Computed values

Within r²SCAN+rVV10, Pca2₁ Hf0.5Zr0.5O2 with 12.5% Al on cation sites and 6.25% F on anion sites (fully relaxed, one Hf14Zr14Al4O60F4 SQS, uniform shift-across (SA) switching path through Pbcm, O passing through the cation planes) (remark: a more distorted form of the stress-free polar phase is lower) is found to have a saddle-point volume per cation site of 32.15 Å3 and a calculated VBM–CBM gap (at the transition state) of 4.33 eV.